GGA-PBEsol run on Ca₆Se₃O₂ in C2/m, -0.5% (001) biaxial strain finished: average volume per atom = 21.9 Å³/atom
HSE run on Hf₃Ti₂In in Cmmm finished: density of electronic states g(E) within roughly 0.2 eV on either side of the Fermi level = 0.765 states/eV per atom
HSE run on InGa₂Al₃Sb₆ in P3m1 finished: theoretical direct gap E_g,dir = 0.768 eV
PET-OMat-S (machine-learned potential) run on Na2GeN2 in I4/mmm (remark: without LO-TO splitting) finished: highest phonon wavenumber at q = 0 (without LO–TO splitting) = 935 cm⁻¹